Ca2BiSb2 [Immm], +2.4% biaxial strain in the (100) plane, other dimensions held
functional: rMS-RPBEl
calculated band gap: 0.0 eV

NaBaLaCl6 [P3]
functional: HSE06+BSE
remark: doubtful
binding energy of the lowest direct exciton: 1.419 eV
energy of the lowest bright exciton: 4.831 eV
refractive index at 589 nm with excitons: 1.856

NaSbSe2 [R-3m], -0.75% biaxial strain in the (11-20) plane
functional: DFT-PBEsol
remark: without LO-TO splitting
highest zone-center phonon frequency: 191 cm⁻¹

TiMo2Cr [P4/mmm]
functional: DFT (r2SCAN)
remark: without LO-TO splitting
highest zone-center phonon frequency: 308 cm⁻¹